Simulation summary

compound  space group  functional  result  expt.
Fe2CrGa intermetallic  F-43m, #216  r²SCAN  magnetization 0.44 T; spin polarization of the density of states at the Fermi level -45 %  Fe2CrGa (L2_1, Fm-3m): saturation moment per atom = 0.65 μB
rubidium mercury manganese bromide RbHg2MnBr8  P-1, #2  r2SCAN+U+rVV10  magnetization 0.13 T  -
CaLa2NiPt8 intermetallic  R-3m, #166  r²SCAN  magnetization 0.050 T; spin polarization of the density of states at the Fermi level -14 %  -
indium neptunium bromide In2NpBr6  P2_1/c, #14  r2SCAN+rVV10  magnetization 0.11 T  -
FrVS2O8  P-3, #147  r2SCAN+U  magnetization 0.12 T  -
CsPbCo2Br8  R-3  r2SCAN+U+rVV10  magnetization 0.16 T; spin polarization of the density of states at the Fermi level -2 %  -
MnTi2S4  C2/m  r²SCAN  magnetization 0.28 T; spin polarization of the density of states at the Fermi level -81 %  -
strontium europium vanadium oxide SrEu2V2O8  R-3m, #166  r²SCAN  magnetization 0.91 T  -
Li3Y2NpSe6  C2/m  r²SCAN  magnetization 0.16 T  -
K3Na3Nb8O35P5  R32, #155  r²SCAN  magnetization 0.016 T  -
CaMn3P4O14  P2_1/c, #14  r2SCAN+U  magnetization 0.22 T  -
sodium lead plutonium bromide NaPb2PuBr8  P-1, #2  r2SCAN+U  magnetization 0.14 T  -
Mn4GeP  Pnma, #62  r²SCAN  magnetization 0.23 T; spin polarization of the density of states at the Fermi level 27 %  -
Ti6IrGa3 intermetallic  P2_1/m, #11  r²SCAN  magnetization 0.016 T; spin polarization of the density of states at the Fermi level -28 %  -
Hf2ZrZn9 intermetallic  R-3m, #166  r²SCAN  magnetization 0.097 T; spin polarization of the density of states at the Fermi level -37 %  -
sodium cadmium uranium selenide Na2CdUSe4  P2/m, #10  r2SCAN+rVV10  magnetization 0.12 T  -
Ba4Rh3Cu  Pmm2  r²SCAN  magnetization 0.022 T; spin polarization of the density of states at the Fermi level -8 %  -
sodium copper manganese chloride NaCu2MnCl6  C2/c, #15  r2SCAN+U  magnetization 0.21 T; spin polarization of the density of states at the Fermi level 100 %  -
strontium iron chromium oxide SrFeCr2O8  C2/m, #12  r2SCAN+U  magnetization 0.27 T  -
Ni14IrZn intermetallic  Amm2, #38  r²SCAN  magnetization 0.67 T; spin polarization of the density of states at the Fermi level -68 %  -
cadmium indium vanadium fluoride CdInVF6  C2, #5  r2SCAN+U  magnetization 0.15 T  -
K3Na2IrO6  C2/m  r²SCAN  magnetization 0.14 T; spin polarization of the density of states at the Fermi level 100 %  -
Re3Cu4CaSr8O24  Pm-3m, #221  r2SCAN+U  magnetization 0.023 T  -
Sr2CaPuO6  P21/c  r2SCAN+U  magnetization 0.16 T  -